Computed values

Compound & Space group & System & Functional & Remark & Result \\
\hline
zinc-blende ZnS & - & Pb_Zn defect, in its lowest form at each charge & DFT (r2SCAN) & not checked against measurements & isotropic principal value of the elastic dipole (positive if it expands the crystal) (charge 0) 11.8 eV \\
diamond-cubic germanium & - & Cd_Ge defect, in its lowest form at each charge & hybrid DFT (HSE06) & - & isotropic principal value of the elastic dipole (positive if it expands the crystal) (charge -2, Fermi level at the valence band top) 5.9 eV \\
zinc-blende AlAs & F-43m & Cr on Al's site, in its lowest form at each charge & DD-r2SCAN & not checked against measurements & isotropic principal value of the elastic dipole (positive if it expands the crystal) (charge +1, Fermi level at the valence band top) 0.1 eV \\